Simulation summary

Compound, System, Method, Remark, Result
isolated slab with 6 metal-atom layers built from bulk antipolar Pbca ZrO2 in the (100) orientation, "indexed on a 10.1 × 5.3 × 5.1 Å cell, with 3 H2O taken up on each face per 27 Å² cell", one-shot HSE06 on r2SCAN+rVV10 orbitals and geometries, the same calculation in r2SCAN+rVV10 missed its lab check, "E_surf (mean of both faces, relative to the crystal and free H2O at 0 K) -0.3 J m-2; binding energy per adsorbed H2O relative to the pristine film (negative for favorable binding) -1.148 eV"
M-phase (P21/c) HfO2 (111) film with 5 layers of metal ions and vacuum on both sides, bare, r2SCAN on r2SCAN+rVV10 geometries, not checked against measurements, E_surf (mean of both faces) 1.5 J m-2; E − E(bulk monoclinic P21/c) 451.0 meV per cation; abs. face-to-face vacuum-level offset 0.00 eV